Computed values

Cd3ZnS2Te2 in Fmm2 | PBEsol | theoretical Eg^dir 0.481 eV